Calculations on the (110) surface of MgHf2O5 (Cmcm) (ending in 2 O over O) with r²SCAN yield a height of occupied surface states above the valence-band maximum (VBM) of 0.29 eV, a bulk CBM minus lowest unoccupied surface-state energy of 0.18 eV and a tensile surface stress τ averaged over in-plane directions of 1.4 N/m.
Calculations on C₁₄H₈N₂O₆U (P1̄, No. 2) with r2SCAN+rVV10 yield an exfoliation energy normalised by in-plane area of 13.8 meV Å⁻², a layer exfoliation energy (ΔE_exf) of 34 meV atom⁻¹, an ionization potential (IP) of the isolated layer of 6.19 eV and a single-layer electron affinity of 4.48 eV.
Calculations on a random alloy of CdSn0.25Ge0.75As2 (I-42d) with r2SCAN+rVV10 yield an average nearest-neighbor distance d(Sn–As) of 2.60 Å and an average nearest-neighbor distance d(Ge–As) of 2.44 Å.
Calculations on interstitial O in ScAlO3 perovskite (Pnma) (in the growth that favours it most) with r2SCAN with HSE06 band edges (remark: further charges may be stable) yield a defect formation energy with EF halfway between the VBM and CBM of 4.34 eV.
With r²SCAN, we obtain for the cristobalite-like BPO₄ (100) surface (outermost layer a half-occupied layer of O, subsurface O, from the bulk band edges) an electron affinity χ of 2.5 eV.
Calculations on the Zr₂Al₃C₄ (101̄0) surface (P6₃/mmc, No. 194) (outermost layer Al₂C (out of Al₄C₄), subsurface AlC₂ (out of Zr₂AlC₂), 2 Zr (out of Zr₂AlC₂), Al₂C₃ (out of Al₄C₄) and Zr₂AlC₂) with r²SCAN yield a tensile surface stress τ averaged over in-plane directions of 1.7 N/m.
Calculations on the Co₅B₁₆ (100) surface (Pmma, No. 51) (outermost layer 2 B, subsurface B and, on the other side, outermost layer B, subsurface Co) with r²SCAN yield an averaged surface energy E_surf of 2.33 J m⁻² and a mean direction-averaged surface stress (tensile positive) of 1.3 N/m.
Calculations on the TaVO₅ (112̄) surface (P2₁/c, No. 14) (outermost layer 2 O, subsurface a half-occupied layer of O and 2 V) with r²SCAN yield a surface formation energy of 0.7 J m⁻².
Calculations on a native bismuth interstitial in Ca₂BiF (P2₁/c, No. 14) (growth conditions most conducive to defect formation) with r2SCAN+rVV10 with HSE06 band edges yield an E_f(q = +3, EF = E_VBM) of 1.58 eV, an E_f(q = +2, EF = E_VBM) of 1.45 eV, an E_f(q = +1, EF = E_VBM) of 1.49 eV, an E_f(q = 0, EF = E_VBM) of 2.08 eV and an E_f(q = -1, EF = E_VBM) of 2.68 eV.
Calculations on a random substitutional alloy of CaZr₀.₅Rh₀.₅O₃ (Pnma, No. 62) with r²SCAN yield a formation energy per atom of -2.7 eV atom⁻¹.
With r2SCAN+rVV10, we obtain for Ba₄Pt (Cmce, No. 64) an exfoliation energy normalised by in-plane area of 42.7 meV Å⁻², a layer exfoliation energy (ΔE_exf) of 284 meV atom⁻¹, a N(EF) of the monolayer of 0.82 per eV per atom, a work function of the layer of 2.46 eV and a net magnetisation M of the isolated layer of 0.36 μB per formula unit.
Calculations on the BaLaRh₄ (110) surface (F4̄3m, No. 216) (outermost layer a half-occupied layer of Rh, subsurface BaLaRh₂) with r²SCAN yield a surface formation energy of 1.3 J m⁻².
With HSE06, we obtain for migration of the boron interstitial in ordered ferroelectric HfZrO₄ (q = +3) (remark: this method missed its lab check) a migration energy barrier in the [1 0 0] direction of 0.79 eV.
Calculations on the LiCuVO₄ (001) surface (Imma, No. 74) (outermost layer a half-occupied layer of Li, subsurface 2 O) with r²SCAN yield a tensile surface stress τ averaged over in-plane directions of 0.0 N/m.
With r²SCAN, we obtain for a random alloy of Cu1.9In0.1O (Pn-3m) (remark: The cell didn't keep the structure that is given, since its atoms moved up to 1.3 Å from their sites, so its values are those of a distorted form) a volume per atom of 13 Å3/atom.
Calculations on a native oxygen interstitial in RbDyO₂ (R3̄m, No. 166) with r2SCAN with HSE06 band edges (remark: further charges may be stable) yield a ZPL (h⁺ capture at q = -2) of 3.15 eV, a Franck-Condon shift dFC for capture of a hole by a center of charge -2 of 1.34 eV, an average vibrational quantum for hole capture by a center of charge -2 of 36 meV, a lower bound on the Huang–Rhys factor S for hole capture in charge state -2 of 37.8, a classical NMP hole-capture barrier (initial charge state -2) of 0.61 eV and an emission peak energy for radiative hole capture in charge state -2 of 1.80 eV.